First-principles data

cubic AlP, substitutional Fe on the Al site
functional: DD-RSH-CAM
shortest Fe–P bond length, q = 0: 2.40 Å
off-centre displacement of the Fe atom at charge 0: 0.02 Å
shortest Fe–P bond length, q = -1: 2.42 Å
off-centre displacement of the Fe atom at charge -1: 0.01 Å

Al4 cluster on Cu(111), unreacted on the surface
functional: RPBE
remark: the same calculation in r2SCAN+rVV10 missed its lab check; a larger cell may hold a lower, longer shape
energy of the heaped or upright form less the flat-lying form: 0.50 eV

reduced-density amorphous InGaZnO₄ (ρ = 5.53 g cm⁻³), O atom (bonded to 3 In and 1 Zn; 3.10 Å from the defect) at an O vacancy holding two H (charge +2; as one H on metal and a hydroxyl; the missing O was bonded to 2 In, 1 Ga and 1 Zn; nearest metals Ga at 1.7 Å, Zn at 2.0 Å, In at 2.6 Å, In at 2.9 Å and Ga at 3.1 Å)
functional: HSE06 on r²SCAN geometries
remark: such values missed their lab check; a learned potential made the glass
C_Q(¹⁷O): -2.17 MHz

Ni2Al3 (P-3m1), antisite disorder, long-range order parameter 0.75, where 1 is ordered and 0 random
functional: GGA-PBEsol
shortest Ni–Ni distance: 2.34 Å
smallest separation between any nickel atom and its nearest aluminum neighbour: 2.25 Å
shortest Al–Al distance: 2.45 Å

the reaction Ta(NH3)I* → Ta(NH3)* + I* on N-terminated ε-TaN(10-11)
functional: harmonic transition-state theory on r²SCAN+rVV10//rev-vdW-DF2
remark: the same calculation in rev-vdW-DF2 missed its lab check on barriers
log10 of the forward rate constant in s⁻¹ at 200 °C: 10.1
log10 of the forward rate constant in s⁻¹ at 300 °C: 10.5
log10 of the forward rate constant in s⁻¹ at 400 °C: 10.8
log10(k_rev/s⁻¹) at 300 °C, per site at unit coverages: 10.4

gallium- and scandium-doped Pca2_1 Hf₀.₅Zr₀.₅O₂ with the two dopants on 3.12% and 3.12% of the cation sites respectively and 1.56% of the O sites vacant for charge compensation, zero stress, one Hf₁₅Zr₁₅GaScO₆₃ SQS supercell, coherent switching, oxygen moving across the cation planes, Pbcm pathway
functional: r²SCAN+rVV10
remark: not checked against measurements
ferroelectric switching barrier: 135.4 meV per formula unit
relative energy of the reversed state (initial state = 0, dopants not redistributed): -0.1 meV per formula unit
spontaneous polarization P_s (half the switched charge along c): 68.2 μC/cm²

a-WO₃ with 4.1 OH/nm² (W native oxide model), HfCl4 adsorbed on a full inhibitor layer of (dimethylamino)trimethylsilane (bound by SiMe3(NMe2) + H* → SiC3H9* + C2H7N; 2.7 per nm²), slab cell with a surface area of 1.46 nm²
functional: r²SCAN+rVV10
remark: not checked against measurements; one patch of a glass that a learned potential made
energy of molecular adsorption, with negative values meaning bound: -0.41 eV

gaseous AlHI, name: hydridoiodoaluminium
functional: ωB97M-V//ωB97X-D3(BJ)
adiabatic ionization potential: 7.04 eV